Ni5Cu2Zn6 [I-43m], (110) surface
functional: r2SCAN
adsorption energy of intact H<sub>2</sub>O (r²SCAN): -0.54 eV

TiTaAuN [P-3m1], (0001) surface
functional: r2SCAN
adsorption energy of intact H<sub>2</sub>O (r²SCAN): -0.29 eV

Hf2Ti4HgC4Cl3 [P-3m1], (0001) surface
functional: r2SCAN
adsorption energy of intact H<sub>2</sub>O (r²SCAN): -0.67 eV

Fe<sub>7</sub>Ni<sub>16</sub>B<sub>6</sub> [I4/mmm], (101) facet
functional: r2SCAN
adsorption energy of intact H<sub>2</sub>O (r²SCAN): -0.60 eV

Hf<sub>3</sub>Au<sub>2</sub>N<sub>2</sub> [R-3m], (0001) facet
functional: r2SCAN
adsorption energy of intact H<sub>2</sub>O (r²SCAN): -0.30 eV

Ir<sub>6</sub>ZnGa<sub>4</sub>Al [Immm], (001) facet
functional: r2SCAN
adsorption energy of intact H<sub>2</sub>O (r²SCAN): -0.27 eV

Pd<sub>8</sub>AuAl [P4/m], (121) facet
functional: r2SCAN
adsorption energy of intact H<sub>2</sub>O (r²SCAN): -0.50 eV

Ta<sub>2</sub>Mo<sub>2</sub>GaB<sub>4</sub> [Immm], (001) facet
functional: r2SCAN
adsorption energy of intact H<sub>2</sub>O (r²SCAN): -0.68 eV

Hf3In2N2 [R-3m], (0001) surface
functional: r2SCAN
adsorption energy of intact H<sub>2</sub>O (r²SCAN): -0.27 eV

TaWBC [Cmcm], (010) surface
functional: r2SCAN
adsorption energy of intact H<sub>2</sub>O (r²SCAN): -0.85 eV

NdBi<sub>11</sub>SbOSe<sub>7</sub> [Cm], (001) facet
functional: r2SCAN
adsorption energy of intact H<sub>2</sub>O (r²SCAN): -0.94 eV